| Formula | Functional | Remark | Result |
|---|---|---|---|
| N2(ads) → 2 N(ads) on mixed-terminated (Ni/Si) NiSi(111) | RPBE//rev-vdW-DF2 | the reactant is unbound in this method, so this means little | activation barrier relative to the adsorbed reactant 1.03 eV |
| gas-phase DEA reaction SiHF2Cl + e⁻ → SiF2Cl⁻ + H | B2GP-PLYP-D3(BJ)//ωB97X-D3(BJ) | not checked against measurements | thermodynamic threshold (T = 0 K) 1.49 eV |